First-principles data

[DFT-r2SCAN] Si in Fd-3m, No. 227, ordered alloy with Ga substituting for 1 of 16 Si atoms, Si15Ga (F-43m), uncharged cell, pure shear stress on (111) along [11-2], other stresses zero: interatomic distance of the most elongated Si-Ga neighbor pair at 0% applied shear strain = 2.382 angstrom, interatomic distance of the most elongated Si-Ga neighbor pair at 1.4% applied shear strain = 2.383 angstrom, interatomic distance of the most elongated Si-Ga neighbor pair at 3.5% applied shear strain = 2.388 angstrom, interatomic distance of the most elongated Si-Ga neighbor pair at 7% applied shear strain = 2.396 angstrom, interatomic distance of the most elongated Si-Ga neighbor pair at 10.5% applied shear strain = 2.406 angstrom, interatomic distance of the most elongated Si-Ga neighbor pair at 14% applied shear strain = 2.414 angstrom